Computed values

When Rh at an interstitial site (Rh_i) in β-trisilicon tetranitride (charge 0, spin 1/2, about C1 symmetry, nucleus: Rh with 4 N at 2.38 to 2.58 Å and 2 Si at 2.52 to 2.72 Å, part of the defect and with the most spin) is calculated with PBEsol on HSE06 geometries (remark: transition-metal guests' couplings missed their lab check; the orbital term is left out, and may be large), the isotropic ¹⁰³Rh hyperfine coupling a is 51.7 MHz and the axial ¹⁰³Rh hyperfine coupling b (A∥ = a + 2b) is -21.0 MHz. We ran DD-PBE0 on HSE06 geometries on Rh at an interstitial site (Rh_i) in diamond cubic elemental silicon [Fd-3m] (charge +1, spin 1, about Td symmetry, nucleus: Rh with 10 Si at 2.45 to 2.75 Å, part of the defect and with the most spin) (remark: transition-metal guests' couplings missed their lab check; the orbital term is left out, and may be large) and found that its isotropic ¹⁰³Rh hyperfine coupling a is 20.3 MHz and its axial ¹⁰³Rh hyperfine coupling b (A∥ = a + 2b) is 0.00 MHz. We ran r²SCAN on HSE06 geometries on Rh on Mg's site in MgO [Fm-3m] (charge -1, spin 1, about Oh symmetry, nucleus: Rh with 6 O at 2.28 Å, part of the defect and with the most spin) (remark: transition-metal guests' couplings missed their lab check; the orbital term is left out, and may be large) and found that its isotropic ¹⁰³Rh hyperfine coupling a is 83.9 MHz and its axial ¹⁰³Rh hyperfine coupling b (A∥ = a + 2b) is 0.00 MHz. We ran HSE06 on Rh incorporated on the Si sublattice (Rh_Si) in β-carborundum (3C polytype, charge -1, spin 1, about Cs symmetry, nucleus: Rh with 4 C at 2.02 Å, part of the defect and with the most spin) (remark: transition-metal guests' couplings missed their lab check; the ground state is unsure; the orbital term is left out, and may be large) and found that its isotropic ¹⁰³Rh hyperfine coupling a is 14.0 MHz and its axial ¹⁰³Rh hyperfine coupling b (A∥ = a + 2b) is 2.07 MHz.